According to HSE, HfTi3O8 [Immm] has a formation energy from the elements of -3.3 eV atom⁻¹.
At the r2SCAN+D3(BJ) level, Ba2GeO2S2 [P21/m] shows a formation energy from the elements of -2.3 eV atom⁻¹.
At the GGA-PBEsol level, Mg4IrPtIn2 [P-6m2] shows a formation energy from the elements of -0.4 eV atom⁻¹.
According to MACE-MPA-0 (machine-learned potential), In4Bi3Sb [I4mm] has a formation energy from the elements of 0.0 eV atom⁻¹.